Calculated properties

crystal & symmetry & functional & ΔHf [eV atom⁻¹] & experiment \\
\hline
SrCd2In & P4/mmm, No. 123 & PBEsol & -0.22 & - \\
ScBeSi & P-6m2, No. 187 & PBE & -0.60 & - \\
Lu3Y2Ge3 & Cmcm, No. 63 & r²SCAN & -0.90 & - \\
MgPd6Pb & Fm-3m, No. 225 & r²SCAN & -0.38 & - \\
SrO2 & I4/mmm, No. 139 & r²SCAN & -2.09 & formation enthalpy -641.42 kJ/mol (298 K) \\
Sr3Si3H2 & Cmcm & PBEsol & -0.46 & - \\
PdBe2 & I4/mmm, No. 139 & r²SCAN & -0.35 & - \\
CsVWO6 & Ima2 & r²SCAN & -2.47 & - \\
Rb2KAg3As2 & R-3m & r2SCAN+rVV10 & -0.40 & - \\
LiPbO(OH) & P4/nmm, No. 129 & rev-vdW-DF2 & -1.45 & - \\
RbAsO2 & I-4, No. 82 & r²SCAN & -1.62 & - \\
PaRhGa2 & Cmcm, No. 63 & r²SCAN & -0.69 & - \\